DFT results

Within RPBE//rev-vdW-DF2, the reaction Ru(acac)* + O* → Ru(CH3C(O)CHC(CH2)O)* + OH* on Ru(10-11) (acac: acetylacetonate) (remark: this method puts whole depositions too far uphill; close to its periodic image, so may depend on the cell's size) is found to have a surface reaction energy ΔE, each adsorbate in its own cell of 0.19 eV. the reaction C2H4* → 2 CH2* on Mo(110) was studied in rev-vdW-DF2 (remark: not checked against measurements), where its surface reaction energy ΔE, each adsorbate in its own cell equals -0.08 eV. The reaction O-H* + HfCp(NMe2)3 → O-Hf(C5H5)(NMe2)2* + HNMe2 (HfCp(NMe2)3 = (cyclopentadienyl)tris(dimethylamido)hafnium) at a full inhibitor layer of 1,2,4-triazole (bound by triazole + OH* → C2H2N3* + H2O; 3.4 per nm²), less one molecule per cell, on a-SiO<sub>2</sub> (4.1 OH/nm²) (1.45 nm² supercell) was studied in ωB97M-V//r²SCAN+rVV10 (remark: not checked against measurements; one patch of a glass that a learned potential made; the slab has a lower form), where its reaction energy with the products still adsorbed, referenced to the separated reactants equals -2.04 eV and its reaction energy from the separated reactants to the separated products equals -1.02 eV.